compound  symmetry  case  functional  result
Ba2Ru3O10  C2/m  (100) surface  r²SCAN  surface energy 0.6 J/m2
LuCuO2  R-3m  -  r2SCAN+rVV10  calculated least direct gap 2.94 eV